Calculations on a freestanding 1.11-nm-thick (110)-oriented thin film of Pt [Fm-3m] (thickness of 8 atomic planes) with PBEsol (remark: this method missed its lab check on elements' work functions) yield a WF of 5.40 eV.
With RPBE on rescaled r2SCAN geometries, we obtain for a freestanding 1.12-nm-thick (112)-oriented thin film of TaAs [I41md] (asymmetric slab of 10 atomic layers, Ta-terminated top surface) (remark: this method missed its lab check on elements' work functions) an electron work function W, mean of the top and bottom sides of 4.06 eV.
Calculations on an adlayer of NH on Mo(321) (1.11 nm² cell) with rev-vdW-DF2 yield a work function at an adsorbate density of 12.6 nm⁻² of 3.30 eV, an average Bader charge per adsorbate at a coverage of 12.6 nm⁻² of -0.89 e, a work function at an adsorbate density of 14.4 nm⁻² of 3.25 eV, an average Bader charge per adsorbate at a coverage of 14.4 nm⁻² of -0.87 e, a work function at an adsorbate density of 16.2 nm⁻² of 3.04 eV and an average Bader charge per adsorbate at a coverage of 16.2 nm⁻² of -0.85 e.
With RPBE//r2SCAN+rVV10, we obtain for initially unpassivated iridium (111) surface with nitrogen adsorbed to an areal density of 15.7 atoms/nm² (surface area of 0.76 nm² per cell) (remark: a rebuilt layer, which a real surface needn't reach; r2SCAN+rVV10 missed its lab check on level shifts) a φ of 5.63 eV and a Δφ vs. the unmodified surface of 0.28 eV.
With rev-vdW-DF2, we obtain for C adatom overlayer on Ru(10-11) (in-plane cell area 0.93 nm²) a work function at an adsorbate density of 1.1 nm⁻² of 5.26 eV, an average Bader charge per adsorbate at a coverage of 1.1 nm⁻² of -0.77 e, a work function at an adsorbate density of 4.3 nm⁻² of 5.48 eV, an average Bader charge per adsorbate at a coverage of 4.3 nm⁻² of -0.73 e, a work function at an adsorbate density of 5.4 nm⁻² of 5.50 eV and an average Bader charge per adsorbate at a coverage of 5.4 nm⁻² of -0.70 e.
With r2SCAN+rVV10, we obtain for coherently strained Zn on Rh(100) (1 ML) a work function (WF) of 4.06 eV, a d_min(first layer–Rh_sub) of 2.57 angstrom, a net atomic charge from Bader analysis, per first-layer atom of 0.23 e and a layer-resolved Hirshfeld spin moment per atom of the top layer, absolute value of 0.00 μB.
With rev-vdW-DF2, we obtain for an adlayer of Cp on Al-terminated θ-CuAl2(001) (in-plane cell area 1.83 nm²) a work function at an adsorbate density of 0.5 nm⁻² of 3.94 eV, an average Bader charge per adsorbate at a coverage of 0.5 nm⁻² of -0.70 e, a work function at an adsorbate density of 1.1 nm⁻² of 4.09 eV, an average Bader charge per adsorbate at a coverage of 1.1 nm⁻² of -1.79 e, a work function at an adsorbate density of 1.6 nm⁻² of 4.05 eV and an average Bader charge per adsorbate at a coverage of 1.6 nm⁻² of -1.46 e.
With r2SCAN, we obtain for a freestanding 0.41-nm-thick (110)-oriented thin film of RuSi [Pm-3m] (thickness of 2 atomic planes) (remark: this method missed its lab check on elements' work functions) a WF of 4.76 eV.
With r2SCAN+rVV10, we obtain for initially unpassivated silver (100) surface with bromine adsorbed to an areal density of 9.0 atoms/nm² (surface area of 1.33 nm² per cell) (remark: a rebuilt layer, which a real surface needn't reach; this method missed its lab check on level shifts) a φ of 6.15 eV and a Δφ vs. the unmodified surface of 1.87 eV.
With r2SCAN+rVV10, we obtain for initially unpassivated copper (110) surface with fluorine adsorbed to an areal density of 1.4 atoms/nm² (surface area of 0.72 nm² per cell) (remark: this method missed its lab check on level shifts) a φ of 5.04 eV and a Δφ vs. the unmodified surface of 0.50 eV.
With r2SCAN+rVV10, we obtain for pseudomorphic Re on clean TaC(100) (3 monolayers) a work function (WF) of 4.27 eV, a d_min(first layer–C_sub) of 2.03 angstrom, a net atomic charge from Bader analysis, per first-layer atom of -0.06 e, a layer-resolved Hirshfeld spin moment per atom of the top layer, absolute value of 0.00 μB and a d-band center of the top layer relative to the Fermi level of -0.93 eV.
Calculations on SiH3/t-WSi2(112), Si-terminated surface (in-plane cell area 1.24 nm²) with rev-vdW-DF2 yield a work function at an adsorbate density of 4.8 nm⁻² of 4.73 eV, an average Bader charge per adsorbate at a coverage of 4.8 nm⁻² of -0.02 e, a work function at an adsorbate density of 5.6 nm⁻² of 4.85 eV, an average Bader charge per adsorbate at a coverage of 5.6 nm⁻² of 0.04 e, a work function at an adsorbate density of 6.4 nm⁻² of 4.90 eV and an average Bader charge per adsorbate at a coverage of 6.4 nm⁻² of 0.03 e.
Calculations on a freestanding NW (wire axis ∥ [110], D = 1.34 nm) of NiSi2 [Fm-3m] (41 atoms per unit cell, composition Ni14Si27) with RPBE on rescaled r2SCAN geometries (remark: this method missed its lab check on elements' work functions) yield a WF of 4.53 eV.
Calculations on a freestanding 0.38-nm-thick (100)-oriented thin film of Rh [Fm-3m] (thickness of 2 atomic planes) with PBEsol on rescaled r2SCAN geometries (remark: this method missed its lab check on elements' work functions) yield a WF of 5.30 eV.
With r2SCAN, we obtain for a free-standing 0.38 nm thick (110) film of CoSi2 [Fm-3m] (2 atomic layers) (remark: this method missed its lab check on elements' work functions) a WF of 4.88 eV.
Calculations on an adlayer of atomic Cl on Mo/Si-terminated tetragonal MoSi2(110) (1.25 nm² cell) with rev-vdW-DF2 (remark: at best metastable in rev-vdW-DF2) yield a work function at an adsorbate density of 12.8 nm⁻² of 5.70 eV and an average Bader charge per adsorbate at a coverage of 12.8 nm⁻² of -0.56 e.
With r2SCAN+rVV10, we obtain for pseudomorphic Pb on W(100) (2 monolayers) (remark: the slab's magnetism may be an artefact) a work function (WF) of 3.63 eV, a d_min(first layer–W_sub) of 3.02 angstrom, a net atomic charge from Bader analysis, per first-layer atom of -0.13 e and a layer-resolved Hirshfeld spin moment per atom of the top layer, absolute value of 0.00 μB.
With rev-vdW-DF2, we obtain for a layer of adsorbed cyclopentadienyl (Cp) on the Al-terminated (110) surface of Al3Ta (in-plane cell area 1.86 nm²) a work function at an adsorbate density of 2.2 nm⁻² of 4.21 eV, an average Bader charge per adsorbate at a coverage of 2.2 nm⁻² of -0.77 e, a work function at an adsorbate density of 2.7 nm⁻² of 4.22 eV, an average Bader charge per adsorbate at a coverage of 2.7 nm⁻² of -0.75 e, a work function at an adsorbate density of 3.2 nm⁻² of 4.25 eV and an average Bader charge per adsorbate at a coverage of 3.2 nm⁻² of -0.75 e.
With rev-vdW-DF2//r2SCAN+rVV10, we obtain for a rearranged form of bare C54-TiSi2(001), after adsorbing 5.1 Cl per nm² (surface area of 1.57 nm² per cell) (remark: a rebuilt layer, which a real surface needn't reach) a φ of 5.89 eV and a Δφ vs. the unmodified surface of 1.31 eV.
With rev-vdW-DF2, we obtain for an adlayer of acac on the Al/Ni-terminated NiAl(110) surface (0.94 nm² cell, acac: acetylacetonate) (remark: the surface itself rearranges; at best metastable in rev-vdW-DF2; may be far too high, as forms that rebuild the surface were set aside) a work function at an adsorbate density of 5.3 nm⁻² of 3.68 eV and an average Bader charge per adsorbate at a coverage of 5.3 nm⁻² of -0.91 e.
With PBEsol on rescaled r2SCAN geometries, we obtain for a freestanding NW (wire axis ∥ [100], D = 0.65 nm) of Nb [Im-3m] (6 atoms/cell) (remark: this method missed its lab check on elements' work functions) a WF of 3.57 eV.
Calculations on an adlayer of iPr-dad on Ni(111) (1.32 nm² cell, iPr-dad: 1,4-diisopropyl-1,4-diazabutadiene) with rev-vdW-DF2 (remark: a forced packing, past saturation) yield a work function at an adsorbate density of 3.0 nm⁻² of 3.36 eV and an average Bader charge per adsorbate at a coverage of 3.0 nm⁻² of -0.55 e.
Calculations on single Sb adatom on a free-standing pristine 1H-NbS2 monolayer (adsorbed state, 48-atom supercell of the sheet) with rev-vdW-DF2 yield a work function of the atom-bearing side of 5.44 eV.
With r2SCAN+rVV10, we obtain for one Ru atom on free-standing graphene with a divacancy whose 4 rim atoms are replaced by N (where it lands, in a periodic sheet of 70 atoms) a work function of the atom-bearing side of 4.12 eV.
Calculations on CHC/CoSi(100), Co/Si-terminated surface (in-plane cell area 1.17 nm²) with rev-vdW-DF2 yield a work function at an adsorbate density of 4.3 nm⁻² of 4.53 eV, an average Bader charge per adsorbate at a coverage of 4.3 nm⁻² of -0.96 e, a work function at an adsorbate density of 5.1 nm⁻² of 4.52 eV and an average Bader charge per adsorbate at a coverage of 5.1 nm⁻² of -0.96 e.
With r2SCAN+rVV10, we obtain for one Co atom on free-standing monolayer 1T-TiS2 with two S vacancies, one in each face and as close as they can be (where it lands, in a periodic sheet of 46 atoms) a work function of the atom-bearing side of 5.44 eV.
Calculations on NO/Mo3Si(110) adlayer system with Si termination (in-plane cell area 1.35 nm²) with rev-vdW-DF2 yield a work function at an adsorbate density of 8.9 nm⁻² of 5.69 eV and an average Bader charge per adsorbate at a coverage of 8.9 nm⁻² of -0.83 e.
With rev-vdW-DF2, we obtain for an adlayer of atomic I on Hf/N-terminated HfN(100) (1.03 nm² cell) (remark: the program warned about an electronic state) a work function at an adsorbate density of 7.8 nm⁻² of 4.92 eV and an average Bader charge per adsorbate at a coverage of 7.8 nm⁻² of -0.47 e.
With rev-vdW-DF2//r2SCAN+rVV10, we obtain for initially bare cubic TaN(100), after adsorbing 10.4 Cl per nm² (0.77 nm² cell) (remark: a rebuilt layer, which a real surface needn't reach; r2SCAN+rVV10's magnetism here may be an artefact; the slab may be too thin; the starting surface has a lower form) a φ of 5.27 eV and a Δφ vs. the unmodified surface of 1.75 eV.
Calculations on a freestanding 0.9-nm-thick (010)-oriented thin film of PtSi [Pnma] (thickness of 5 atomic planes) with r2SCAN (remark: this method missed its lab check on elements' work functions) yield a WF of 5.02 eV.
With rev-vdW-DF2, we obtain for C-adsorbed γ-TiAl(110), Al-terminated (in-plane cell area 1.37 nm²) (remark: a forced packing, past saturation) a work function at an adsorbate density of 12.4 nm⁻² of 4.36 eV and an average Bader charge per adsorbate at a coverage of 12.4 nm⁻² of -2.28 e.
With rev-vdW-DF2, we obtain for one Cd atom on suspended single-layer 1H-TaS2 with two vertically aligned S vacancies, one per face (adsorbed state, 46-atom supercell of the sheet) a work function of the atom-bearing side of 5.54 eV.